Calculated properties

Within r2SCAN, the (10-10) surface of Mg3Y3Pt2Al (P-62m) (6.4 Å film) is found to have a work function of 3.0 eV.
LaBiTe(100) surface (Pnma, orthorhombic) (t$_{film}$ = 8.0 Å) was studied in PBEsol, where its work function equals 4.4 eV.
Within r²SCAN+SOC, YTaN$_{2}$(010) surface (Pnma, orthorhombic) (t$_{film}$ = 4.8 Å) is found to have a work function of 3.4 eV.
Within r2SCAN, Ru$_{3}$Ir(11-20) surface (P-6m2, hexagonal) (t$_{film}$ = 4.0 Å) is found to have a work function of 4.6 eV.
TaCo$_{3}$(100) surface (I4/mmm, tetragonal) (t$_{film}$ = 9.0 Å) was studied in HSE12s (remark: doubtful), where its work function equals 4.2 eV.
The (100) surface of Sc5SbSe5 (C2/m) (17.3 Å film) was studied in HSE06 (remark: doubtful), where its work function equals 3.6 eV.
Within r²SCAN+SOC, Ta$_{6}$Nb(11-20) surface (R-3, rhombohedral) (t$_{film}$ = 12.3 Å) is found to have a work function of 4.2 eV.
A (100)-oriented slab of PdAg$_{4}$Sn (slab thickness of about 9 Å, indexed in the ordered cell, Ag atoms nearest the surface replaced with Au) was studied in LDA, where its work function equals 5.3 eV.
Within vdW-DF-C09, YTi$_{2}$Co$_{3}$(110) surface (P4/mmm, tetragonal) (t$_{film}$ = 10.5 Å) is found to have a work function of 3.2 eV.
NdPtIn(10-10) surface (P-62m, hexagonal) (t$_{film}$ = 6.5 Å) was studied in PBEsol, where its work function equals 2.9 eV.
Ta$_{4}$W$_{3}$(010) surface (Cm, monoclinic) (t$_{film}$ = 6.4 Å) was studied in PBEsol, where its work function equals 4.2 eV.
Within r2SCAN, TiNb$_{4}$(100) surface (C2/m, monoclinic) (t$_{film}$ = 20.2 Å) is found to have a work function of 3.6 eV.